Calculated properties

[r2SCAN with hybrid band edges] amorphous Al1O0.6N0.6 on monolayer WSe2 (remark: a learned potential made the glass; this method failed its lab check): electron barrier = 1.141 eV, hole barrier = 1.794 eV
[r2SCAN with hybrid band edges] a-Dy0.6Al0.4O0.91N0.39–single-layer MoSe2 interface (remark: a learned potential made the glass; this method failed its lab check; 4f levels left out): electron barrier = 2.353 eV, hole barrier = -0.049 eV
[r2SCAN+rVV10 with HSE06 band edges] TbMg (100) (Pm-3m)/Cu2CdSiS4 (010) (Pmn21) Schottky contact (remark: this method failed a lab check: a barrier's change between two metals on one substrate; 4f levels left out): electron barrier = 1.12 eV, hole barrier = 1.24 eV
[r2SCAN+rVV10 with HSE06 band edges] single-layer MoS2/Tl (0001) (remark: this method failed a lab check: a barrier's change between two contacts, against spectra): electron barrier = 0.219 eV, hole barrier = 1.858 eV
[r2SCAN with HSE06 band edges] AlGaAs2 (001) with a RuSb overlayer (remark: this method failed its lab check): electron barrier = 1.10 eV, hole barrier = 0.64 eV
[r2SCAN with HSE06 band edges] SiGe (100) with a ScSi overlayer: electron barrier = 0.53 eV, hole barrier = 0.50 eV
[r2SCAN+rVV10 with HSE06 band edges] Pd(111) on YF3(111) (β-YF3 structure): electron barrier = 4.87 eV
[r2SCAN] O as an interstitial at the interface of WSi2(110) on Si(111), 1.95×10¹⁴ per cm² (remark: another sort of site lies lower; an idealized interface; this method failed its lab check): electron barrier = 0.08 eV, hole barrier = 0.70 eV
[r2SCAN+rVV10 with HSE06 band edges] interface between In (101) and Al2O3 (01−12) (corundum structure): electron barrier = 3.60 eV
[r2SCAN+rVV10 with HSE06 band edges] interface between Pb (111) and CaMoO4 (112) (scheelite type): electron barrier = 0.61 eV
[r2SCAN+rVV10 with HSE06 band edges] PdCoO2 (0001) (R-3m)/GaSe (0001) (P63/mmc) Schottky contact (remark: this method failed a lab check: a barrier's change between two metals on one substrate): electron barrier = 0.80 eV, hole barrier = 0.99 eV
[r2SCAN with HSE06 band edges] AlN (000-1) with a PdIn overlayer (remark: this method failed its lab check): electron barrier = 3.74 eV, hole barrier = 1.87 eV